[ωB97M-V/SMD//B3LYP-D4 with no outer waters] [AuBr(H2O)] in water, linear coordination, spin singlet: IAO charge on Au = 0.44 e, IAO partial charge on coordinated Br = -0.60 e, IAO-derived charge of the aquo ligand = 0.16 e, intrinsic atomic orbital (IAO) charge of the most positive hydrogen = 0.449 e
[ωB97M-V/SMD//B3LYP-D4 with no outer waters] aqueous species Au(C2H4NO2)2⁺, square planar, singlet, ligand bound by 2 amine N and 2 carboxyl O; ligand, in any protonation state: glycinate: IAO charge on Au = 1.43 e, mean intrinsic atomic orbital charge per glycinate ligand = -0.22 e, intrinsic atomic orbital (IAO) charge of the most positive hydrogen = 0.380 e